DFT results

[r²SCAN + Landauer transport] S-decorated Σ7(321)/[-111] STGB in bcc-Mo, at interstitial sites, 1.08 atoms nm⁻² of solute (remark: this method missed its lab check on pure metals' clean boundaries; may not be converged): impurity-induced excess boundary resistance (resistance × area) = 0.037 fΩ m², AR = 0.803 fΩ m², average reflection probability R = 48.9 %, Landauer conductance per unit area = 0.6088 ×10¹⁵ S/m²